First-principles data

compound & symmetry & method & result \\
\hline
K3Tl4InI8 & R-3m & r2SCAN+rVV10 & V$_{zz}$ at the K nucleus 0.034 ×10²¹ V/m²; EFG asymmetry (K) 0.59; abs(C$_{Q}$) for K 0.049 MHz; K NQR frequency ν$_{NQR}$ (highest line) 0.026 MHz; V$_{zz}$ at the In nucleus -0.067 ×10²¹ V/m²; EFG asymmetry (In) 0.00 \\
TiRhLaO$_{6}$ & C2, no. 5 & r²SCAN & V$_{zz}$ at the Rh nucleus 9.11 ×10²¹ V/m²; EFG asymmetry (Rh) 0.09; V$_{zz}$ at the Ti nucleus 3.96 ×10²¹ V/m²; EFG asymmetry (Ti) 0.53; abs(C$_{Q}$) for Ti 23.7 MHz; Ti NQR frequency ν$_{NQR}$ (highest line) 4.93 MHz \\
TaLa$_{3}$O$_{7}$ & Cmmm, no. 65 & r²SCAN & V$_{zz}$ at the Ta nucleus 10.6 ×10²¹ V/m²; EFG asymmetry (Ta) 0.46; abs(C$_{Q}$) for Ta 809 MHz; Ta NQR frequency ν$_{NQR}$ (highest line) 170 MHz \\
YFeCoSi2 & I-4m2 & r²SCAN & V$_{zz}$ at the Y nucleus -4.39 ×10²¹ V/m²; EFG asymmetry (Y) 0.00; V$_{zz}$ at the Fe nucleus -0.42 ×10²¹ V/m²; EFG asymmetry (Fe) 0.00; V$_{zz}$ at the Co nucleus -1.56 ×10²¹ V/m²; EFG asymmetry (Co) 0.00 \\
Cm$_{2}$Cu$_{2}$I & P$\bar{6}$m2, no. 187 & r2SCAN+rVV10 & V$_{zz}$ at the I nucleus 9.22 ×10²¹ V/m²; EFG asymmetry (I) 0.02; abs(C$_{Q}$) for I 153 MHz; I NQR frequency ν$_{NQR}$ (highest line) 46.0 MHz \\
perovskite-type TmRh3B & - & r²SCAN & V$_{zz}$ at the Tm nucleus 0.00 ×10²¹ V/m²; V$_{zz}$ at the Rh nucleus -3.74 ×10²¹ V/m²; EFG asymmetry (Rh) 0.00; V$_{zz}$ at the B nucleus 0.00 ×10²¹ V/m² \\
MgY$_{2}$Te$_{3}$ & R$\bar{3}$c, no. 167 & r2SCAN+rVV10 & V$_{zz}$ at the Te nucleus 7.87 ×10²¹ V/m²; EFG asymmetry (Te) 0.83 \\
CdMg$_{5}$S$_{6}$ & C2/m, no. 12 & r²SCAN & V$_{zz}$ at the Cd nucleus 0.86 ×10²¹ V/m²; EFG asymmetry (Cd) 0.28 \\
NaKAsSe$_{3}$ & Cmcm, no. 63 & r2SCAN+rVV10 & V$_{zz}$ at the K nucleus -0.95 ×10²¹ V/m²; EFG asymmetry (K) 0.80; abs(C$_{Q}$) for K 1.39 MHz; K NQR frequency ν$_{NQR}$ (highest line) 0.765 MHz; V$_{zz}$ at the Na nucleus -0.43 ×10²¹ V/m²; EFG asymmetry (Na) 0.15 \\
In$_{2}$Pt$_{4}$HfSc & P$\bar{6}$m2, no. 187 & r²SCAN & V$_{zz}$ at the Sc nucleus -2.96 ×10²¹ V/m²; EFG asymmetry (Sc) 0.00; abs(C$_{Q}$) for Sc 15.8 MHz; Sc NQR frequency ν$_{NQR}$ (highest line) 3.38 MHz; V$_{zz}$ at the Hf nucleus -16.5 ×10²¹ V/m²; EFG asymmetry (Hf) 0.00 \\
NpKCs$_{2}$F$_{6}$ & R$\bar{3}$m, no. 166 & r2SCAN+U & V$_{zz}$ at the Cs nucleus -0.29 ×10²¹ V/m²; EFG asymmetry (Cs) 0.00; abs(C$_{Q}$) for Cs 0.024 MHz; Cs NQR frequency ν$_{NQR}$ (highest line) 0.005 MHz; V$_{zz}$ at the K nucleus 0.39 ×10²¹ V/m²; EFG asymmetry (K) 0.00 \\
Gd3Ni2Rh2Si4 & Immm & r²SCAN & V$_{zz}$ at the Ni nucleus 4.90 ×10²¹ V/m²; EFG asymmetry (Ni) 0.76; abs(C$_{Q}$) for Ni 19.2 MHz; Ni NQR frequency ν$_{NQR}$ (highest line) 10.5 MHz; V$_{zz}$ at the Rh nucleus 4.11 ×10²¹ V/m²; EFG asymmetry (Rh) 0.02 \\
Al$_{3}$PtRh$_{2}$Zr$_{3}$ & P$\bar{6}$2m, no. 189 & r²SCAN & V$_{zz}$ at the Al nucleus 1.05 ×10²¹ V/m²; EFG asymmetry (Al) 0.30; abs(C$_{Q}$) for Al 3.72 MHz; Al NQR frequency ν$_{NQR}$ (highest line) 1.10 MHz \\
Sb$_{2}$AsP & Pm, no. 6 & r2SCAN+rVV10 & V$_{zz}$ at the As nucleus -2.12 ×10²¹ V/m²; EFG asymmetry (As) 0.55; abs(C$_{Q}$) for As 16.0 MHz; As NQR frequency ν$_{NQR}$ (highest line) 8.38 MHz; V$_{zz}$ at the P nucleus -2.46 ×10²¹ V/m²; EFG asymmetry (P) 0.18 \\
Pd$_{2}$CaF$_{8}$ & C2/m, no. 12 & r²SCAN & V$_{zz}$ at the Ca nucleus 3.00 ×10²¹ V/m²; EFG asymmetry (Ca) 0.18; abs(C$_{Q}$) for Ca 2.96 MHz; Ca NQR frequency ν$_{NQR}$ (highest line) 0.632 MHz \\
Ba$_{4}$NaF$_{10}$ & C2/m, no. 12 & r²SCAN & V$_{zz}$ at the Na nucleus 1.75 ×10²¹ V/m²; EFG asymmetry (Na) 0.91; abs(C$_{Q}$) for Na 4.40 MHz; Na NQR frequency ν$_{NQR}$ (highest line) 2.48 MHz \\